DFT results

Formula  System  Theory  Remark  Result
clean Cu(100) single-crystal surface  ordered monolayer of the thiol C2H6S (R-SH → RS* + ½ H2, R = ethyl), 5.26 molecules per nm², 2 per cell  r2SCAN+rVV10 on rev-vdW-DF2 geometries  this kind of calculation missed its lab check; without the metal adatoms that real thiolates bind; such changes were mostly too negative  coating-induced work function change -2.04 eV
bare W(110)  ordered monolayer of the carboxylic acid C13H10O2 (R-COOH → RCOO* + ½ H2, R = biphenyl-4-yl), 3.54 molecules per nm², 1 per cell  BEEF-vdW on rev-vdW-DF2 geometries  this kind of calculation missed its lab check; such changes were mostly too negative; a carboxylate has bent over, and binds through its carbon too  coating-induced work function change -0.91 eV
clean (0001) facet of α-phase Al₂O₃  ordered monolayer of the alcohol C8H18O (R-OH → RO* + H*, R = octyl, H* on a surface anion), 2.56 molecules per nm², 1 per cell  optB88-vdW on rev-vdW-DF2 geometries  this kind of calculation missed its lab check; such changes were mostly too negative  coating-induced vacuum level shift without band bending 1.06 eV
bare anatase TiO2(101)  ordered monolayer of the thiol C11H24S (R-SH → RS* + H*, R = undecyl, H* on a surface anion), 2.58 molecules per nm², 1 per cell  optB88-vdW on rev-vdW-DF2 geometries  this kind of calculation missed its lab check; such changes were mostly too negative; protons moved, so the layer isn't quite the equation's product  coating-induced vacuum level shift without band bending -1.32 eV
bare Mo(110)  ordered monolayer of the alkyne C20H38 (R-C≡CH → RCC* + ½ H2, R = octadecyl), 3.58 molecules per nm², 1 per cell  rev-vdW-DF2  this kind of calculation missed its lab check; such changes were mostly too negative  coating-induced work function change -0.88 eV
bare Ru(0001)  ordered monolayer of the carboxylic acid C12H24O3 (R-COOH → RCOO* + ½ H2, R = 11-hydroxyundecyl), 5.29 molecules per nm², 1 per cell  optB88-vdW on rev-vdW-DF2 geometries  this kind of calculation missed its lab check; such changes were mostly too negative; noisy by about 0.05 eV  coating-induced work function change -2.18 eV
α-SiO₂(0001) (quartz) bearing 9.7 geminal Si-OH groups per nm²  ordered monolayer of the silanetriol C12H25F3O3Si (O-H* + R-Si(OH)3 → O-Si(OH)2R* + H2O, R = 12,12,12-trifluorododecyl), 4.87 molecules per nm², 1 per cell  rev-vdW-DF2  this kind of calculation missed its lab check; such changes were mostly too negative; the silanes aren't cross-linked; includes a rearrangement of the surface  coating-induced vacuum level shift without band bending 0.38 eV
adsorbate-free monoclinic HfO₂(001) surface  ordered monolayer of the sulfonic acid C12H26O3S (R-SO3H → RSO3* + H*, R = dodecyl, H* on a surface anion), 3.79 molecules per nm², 1 per cell  optB88-vdW on rev-vdW-DF2 geometries  this kind of calculation missed its lab check; such changes were mostly too negative  coating-induced vacuum level shift without band bending -1.29 eV